HSE06 on r²SCAN geometries gives an O atom (bonded to 4 Zn; 3.27 Å from the defect) at an O vacancy (charge +2; the missing O was bonded to 2 In and 2 Zn; nearest metals Zn at 2.2 Å, In at 2.4 Å, In at 2.4 Å, Ga at 3.0 Å and Zn at 3.5 Å) in amorphous InGaZnO4 (remark: such values missed their lab check; a learned potential made the glass; includes a lasting rearrangement of the glass) a quadrupole coupling C_Q of ¹⁷O of 2.93 MHz.
LAK on r²SCAN geometries gives an O atom (neighbours Ga at 1.84 Å (which has 4 O), Ga at 1.90 Å (5 O), Ga at 1.91 Å (3 O); 3.06 Å from the defect) at an O vacancy (charge 0; the missing O was bonded to 3 Ga; nearest metals Ga at 1.5 Å, Ga at 1.7 Å, Ga at 2.2 Å, Ga at 3.3 Å and Ga at 3.5 Å) in a-Ga2O3 (remark: such values missed their lab check; a learned potential made the glass) a quadrupole coupling C_Q of ¹⁷O of 5.20 MHz and a field-gradient asymmetry η of 0.20.
LAK on r²SCAN geometries predicts that an O atom (bonded to 4 In; to 3 In without the defect; 2.97 Å from the defect) at interstitial H (charge -1; as H on metal; nearest metals Zn at 1.8 Å, In at 1.8 Å, In at 2.8 Å, Ga at 2.9 Å and In at 3.0 Å) in amorphous phase of In-Ga-Zn-O with 4:1:1 cation stoichiometry (remark: such values missed their lab check; a learned potential made the glass; usually not the lowest form at this charge) has a quadrupole coupling C_Q of ¹⁷O of 4.69 MHz.
HSE06 on r²SCAN geometries predicts that an O atom (bonded to 2 Ga and 1 Zn; 3.88 Å from the defect) at an O vacancy holding one H (charge -1; as H on metal; the missing O was bonded to 2 Ga and 2 Zn; nearest metals Ga at 1.4 Å, Ga at 1.7 Å, Ga at 2.1 Å, Ga at 3.0 Å and Ga at 3.6 Å) in a-GaZnO (Ga:Zn = 5:1) (remark: such values missed their lab check; a learned potential made the glass; metals trap two of the electrons, and in HSE06 such forms are almost never as stable as charge +1; the sign means little, as η is near 1) has a quadrupole coupling C_Q of ¹⁷O of -4.24 MHz.
HSE06 on r²SCAN geometries gives an O atom (bonded to 2 In and 1 Ga; to 3 In and 1 Ga without the defect; 2.73 Å from the defect) at interstitial H (charge -1; as H on metal; nearest metals In at 1.9 Å, In at 2.0 Å, Ga at 2.6 Å, In at 2.9 Å and Ga at 3.4 Å) in amorphous In-Ga oxide (In:Ga = 1:1) (remark: such values missed their lab check; a learned potential made the glass; usually not the lowest form at this charge; includes a lasting rearrangement of the glass) a quadrupole coupling C_Q of ¹⁷O of -3.05 MHz.
LAK on r²SCAN geometries gives an O atom (bonded to 2 In and 2 Zn; 3.48 Å from the defect) at interstitial H (charge -1; as H on metal; nearest metals Zn at 1.7 Å, In at 1.9 Å, In at 2.6 Å, Zn at 2.7 Å and In at 3.0 Å) in amorphous In-Ga-Zn oxide (In:Ga:Zn = 2:1:1) (remark: such values missed their lab check; a learned potential made the glass; usually not the lowest form at this charge) a quadrupole coupling C_Q of ¹⁷O of -1.84 MHz.
LAK on r²SCAN geometries predicts that an O atom (bonded to 2 In and 1 Ga; 4.00 Å from the defect) at an O vacancy (charge +2; the missing O was bonded to 2 In, 1 Ga and 1 Zn; nearest metals Zn at 2.0 Å, In at 2.3 Å, In at 2.4 Å, Ga at 2.5 Å and Ga at 2.7 Å) in amorphous phase of In-Ga-Zn-O with 4:2:3 cation stoichiometry (remark: such values missed their lab check; a learned potential made the glass) has a quadrupole coupling C_Q of ¹⁷O of 6.03 MHz.
r²SCAN gives an O atom (bonded to 2 In and 2 Zn; 3.35 Å from the defect) at interstitial H (charge -1; as H on metal; nearest metals Ga at 1.7 Å, In at 1.9 Å, Zn at 2.7 Å, In at 3.1 Å and Zn at 3.2 Å) in amorphous phase of In-Ga-Zn-O with 1:1:2 cation stoichiometry (remark: such values missed their lab check; a learned potential made the glass; usually not the lowest form at this charge) a quadrupole coupling C_Q of ¹⁷O of -1.81 MHz and a field-gradient asymmetry η of 0.46.
HSE06 on r²SCAN geometries gives an O atom (bonded to 3 Ga at 1.87 to 1.93 Å) in a-InGaO (In:Ga = 3:1) (defect-free, quenched sample 2) (remark: such values missed their lab check; a learned potential made the glass) a quadrupole coupling C_Q of ¹⁷O of 7.50 MHz.
HSE06 on r²SCAN geometries gives an O atom (bonded to 1 In and 2 Ga; 2.96 Å from the defect) at an O vacancy (charge +2; the missing O was bonded to 1 In and 2 Ga; nearest metals In at 1.8 Å, Ga at 2.1 Å, Ga at 2.9 Å, Zn at 3.2 Å and Ga at 3.3 Å) in amorphous phase of In-Ga-Zn-O with 1:2:1 cation stoichiometry (remark: such values missed their lab check; a learned potential made the glass) a quadrupole coupling C_Q of ¹⁷O of 5.26 MHz.
HSE06 on r²SCAN geometries gives an O atom (bonded to 1 In, 1 Ga and 1 Zn; 3.31 Å from the defect) at an O vacancy (charge +2; the missing O was bonded to 2 In and 2 Zn; nearest metals In at 2.2 Å, In at 2.3 Å, Zn at 2.4 Å, Zn at 2.8 Å and Zn at 3.0 Å) in amorphous phase of In-Ga-Zn-O with 3:1:1 cation stoichiometry (remark: such values missed their lab check; a learned potential made the glass) a quadrupole coupling C_Q of ¹⁷O of 3.66 MHz.
r²SCAN gives an O atom (bonded to 1 Ga and 3 Zn; 2.73 Å from the defect) at an O vacancy (charge +2; the missing O was bonded to 1 Ga and 3 Zn; nearest metals Zn at 1.9 Å, Zn at 2.4 Å, Ga at 2.8 Å, Zn at 3.0 Å and Zn at 3.1 Å) in amorphous phase of In-Ga-Zn-O with 1:3:6 cation stoichiometry (remark: such values missed their lab check; a learned potential made the glass) a quadrupole coupling C_Q of ¹⁷O of 4.86 MHz and a field-gradient asymmetry η of 0.36.
r²SCAN predicts that an O atom (neighbours Zn at 1.97 Å (which has 3 O), Zn at 2.00 Å (4 O), Zn at 2.00 Å (5 O), In at 2.29 Å (5 O); 2.99 Å from the defect) at an O vacancy holding one H (charge +1; as H on metal; the missing O was bonded to 1 In, 1 Ga and 1 Zn; nearest metals Ga at 1.8 Å, Zn at 1.9 Å, In at 2.2 Å, In at 3.5 Å and Ga at 3.5 Å) in amorphous phase of In-Ga-Zn-O with 2:1:2 cation stoichiometry (remark: such values missed their lab check; a learned potential made the glass) has a quadrupole coupling C_Q of ¹⁷O of -3.37 MHz and a field-gradient asymmetry η of 0.63.
LAK on r²SCAN geometries gives an O atom (bonded to 3 In and 1 Zn; to 2 In and 1 Zn without the defect; 2.77 Å from the defect) at an O vacancy holding one H (charge +1; as H on metal; the missing O was bonded to 2 In and 2 Ga; nearest metals Ga at 2.1 Å, In at 2.2 Å, In at 2.2 Å, Ga at 2.4 Å and In at 3.5 Å) in amorphous phase of In-Ga-Zn-O with 3:2:1 cation stoichiometry (remark: such values missed their lab check; a learned potential made the glass) a quadrupole coupling C_Q of ¹⁷O of 2.93 MHz.
HSE06 on r²SCAN geometries predicts that an O atom (bonded to 3 In; 3.22 Å from the defect) at an O vacancy holding one H (charge -1; as H on metal; the missing O was bonded to 2 In and 1 Ga; nearest metals Ga at 2.0 Å, In at 2.7 Å, In at 3.0 Å, In at 3.1 Å and In at 3.4 Å) in amorphous In-Ga-Zn oxide (In:Ga:Zn = 10:1:1) (remark: such values missed their lab check; a learned potential made the glass; it may ionize in a larger cell; metals trap two of the electrons, and in HSE06 such forms are almost never as stable as charge +1; includes a lasting rearrangement of the glass) has a quadrupole coupling C_Q of ¹⁷O of 4.17 MHz.
r²SCAN gives an O atom (bonded to 1 Ga and 3 Zn at 1.86 to 2.11 Å) in a-GaZnO (Ga:Zn = 1:1) (defect-free, quenched sample 2) (remark: such values missed their lab check; a learned potential made the glass) a quadrupole coupling C_Q of ¹⁷O of 2.89 MHz and a field-gradient asymmetry η of 0.72.
HSE06 on r²SCAN geometries predicts that an O atom (bonded to 1 In and 2 Ga; 3.37 Å from the defect) at interstitial H (charge +1; as a hydroxyl; nearest metals In at 2.6 Å, In at 2.8 Å, In at 2.9 Å, In at 3.0 Å and Ga at 3.1 Å) in amorphous phase of In-Ga-Zn-O with 2:2:1 cation stoichiometry (remark: such values missed their lab check; a learned potential made the glass) has a quadrupole coupling C_Q of ¹⁷O of 5.23 MHz.
LAK on r²SCAN geometries predicts that an O atom (bonded to 3 In at 2.02 to 2.08 Å) in amorphous phase of In-Ga-Zn-O with 5:1:3 cation stoichiometry (defect-free, quenched sample 1) (remark: such values missed their lab check; a learned potential made the glass) has a quadrupole coupling C_Q of ¹⁷O of 4.54 MHz.
HSE06 on r²SCAN geometries gives an O atom (bonded to 2 In and 1 Ga; 3.68 Å from the defect) at interstitial H (charge +1; as a hydroxyl; nearest metals Ga at 2.4 Å, Ga at 2.6 Å, In at 2.6 Å, Ga at 2.8 Å and Ga at 2.9 Å) in amorphous In-Ga-Zn oxide (In:Ga:Zn = 1:4:1) (remark: such values missed their lab check; a learned potential made the glass; includes a lasting rearrangement of the glass) a quadrupole coupling C_Q of ¹⁷O of 5.17 MHz.
r²SCAN gives an O atom (bonded to 2 In and 1 Zn; to 2 In and 2 Zn without the defect; 2.21 Å from the defect) at an O vacancy holding one H (charge +1; as H on metal; the missing O was bonded to 2 In and 2 Zn; nearest metals Zn at 2.2 Å, In at 2.2 Å, Zn at 2.6 Å, Zn at 2.6 Å and In at 2.7 Å) in amorphous In-Ga-Zn oxide (In:Ga:Zn = 5:1:6) (remark: such values missed their lab check; a learned potential made the glass) a quadrupole coupling C_Q of ¹⁷O of 4.77 MHz and a field-gradient asymmetry η of 0.15.